First-principles data

At the optPBE-vdW level, a neutral Si vacancy in NpSi2 (C2/c) (24-atom cell, Si-rich) (remark: doubtful: it includes the strain energy of another functional's geometry) shows an energy of formation of 0.76 eV.

According to DFT (r2SCAN), a neutral F interstitial in BaIrRhO₆ (P312) (27-atom supercell, referenced to the pure elements) has an energy of formation of -1.00 eV.

At the DFT (PBEsol) level, a neutral As vacancy (3-fold site) in Ba2MgAl2As4 (C2/m) (36-atom cell, from the pure elements) shows an energy of formation of 2.90 eV.

At the SevenNet-l3i5 (machine-learned potential) level, a neutral vacancy on the F sublattice (site 3 of 5) in Pd₂F₅ (P1̄) (F-rich environment, 28 atoms per supercell) shows an energy of formation of 2.02 eV.

At the DFT (r2SCAN) level, a neutral N vacancy in Zr4GaSnN2 (P-6m2) (32-atom cell, from the pure elements) (remark: doubtful) shows an energy of formation of 4.43 eV.

At the SevenNet-l3i5 (machine-learned potential) level, a neutral Zr vacancy (13-fold site) in Zr4AgZn (P4/mmm) (24-atom cell, from the pure elements) shows an energy of formation of 2.31 eV.

According to DFT-LDA, a neutral vacancy on the Cd sublattice in CdSnBi₂ (I4̄2d) (32-atom supercell, referenced to the pure elements) (remark: doubtful: it includes the strain energy of another functional's geometry) has an energy of formation of 0.79 eV.

At the hybrid DFT (HSE06) level, a neutral vacancy on the Ru sublattice in La₂Ru₂GeSi (P4mm) (24-atom supercell, referenced to the pure elements) (remark: doubtful: it includes the strain energy of another functional's geometry) shows an energy of formation of 2.33 eV.

At the DFT (r2SCAN) level, the neutral Cu self-interstitial in YCu₃P₂ (P1̄) (24-atom supercell, referenced to the pure elements) (remark: doubtful: this method may have relaxed the cell to another structure than the given one) shows an energy of formation of 1.77 eV.

At the DFT (PBEsol) level, neutral Zr on the I site (3-fold site) in Zr₆BI₁₂ (R3̄) (38-atom supercell, referenced to the pure elements) shows an energy of formation of 4.75 eV.

At the DFT-LDA level, a neutral Ag vacancy in KAg3CdC6N6 (P312) (34-atom cell, from the pure elements) (remark: doubtful: it includes the strain energy of another functional's geometry) shows an energy of formation of 2.08 eV.

According to hybrid DFT (HSE06), a neutral K vacancy in K2PtTe2 (C2/m) (35-atom cell, from the pure elements) (remark: doubtful: it includes the strain energy of another functional's geometry) has an energy of formation of 2.55 eV.

At the DFT (r2SCAN) level, a neutral H interstitial in NbWCo₄ (P3̄m1) (36-atom supercell, referenced to the pure elements) shows an energy of formation of 0.23 eV.

According to hybrid DFT (HSE06), a neutral Nb vacancy (site 6 of 7) in Nb13W3 (Amm2) (32-atom cell, Nb-rich) (remark: doubtful: it includes the strain energy of another functional's geometry) has an energy of formation of 3.11 eV.

According to DFT (PBEsol), a neutral Mg-on-Ce antisite in MgCe (Pm-3m) (32-atom cell, Ce-rich) (remark: doubtful) has an energy of formation of -0.82 eV.

At the DFT (PBEsol) level, a neutral Cu interstitial in Na₃HgF₆ (R3) (30-atom supercell, referenced to the pure elements) shows an energy of formation of -3.86 eV.

At the MACE-MPA-0 (machine-learned potential) level, a neutral vacancy on the Al sublattice (site 2 of 2) in GaAl₃As₄ (I4̄2m) (32-atom supercell, referenced to the pure elements) shows an energy of formation of 3.28 eV.

According to DFT (r2SCAN), neutral Pt on the Pd site in Ti₂MnPt₂PdAl₂ (P4̄m2) (32-atom supercell, referenced to the pure elements) (remark: doubtful: it includes the strain energy of another functional's geometry) has an energy of formation of -0.34 eV.

According to DFT (r2SCAN), a neutral vacancy on the Te sublattice (next to 1 Be) in BeCd₂HgTe₄ (Pmm2) (32-atom supercell, referenced to the pure elements) has an energy of formation of 1.91 eV.

At the DFT (r2SCAN) level, the neutral P self-interstitial in hexagonal lanthanum orthophosphate (36-atom supercell, referenced to the pure elements) shows an energy of formation of 3.26 eV.

At the DFT (r2SCAN) level, a neutral vacancy on the Mg sublattice (6-fold site) in Mg₂SiGeO₆ (P1) (30-atom supercell, referenced to the pure elements) shows an energy of formation of 5.84 eV.

At the hybrid DFT (HSE06) level, neutral N on the As site (site 1 of 2) in Al₄NAs₃ (C2) (48-atom supercell, referenced to the pure elements) (remark: doubtful: it includes the strain energy of another functional's geometry) shows an energy of formation of -1.13 eV.

According to r²SCAN+rVV10, a neutral Co vacancy in FeCo2S4 (I41/amd) (28-atom cell, from the pure elements) has an energy of formation of 1.77 eV.

At the DFT (r2SCAN) level, a neutral vacancy on the Sn sublattice in Ti₆PtSn (Pm3̄) (32-atom supercell, referenced to the pure elements) shows an energy of formation of 4.20 eV.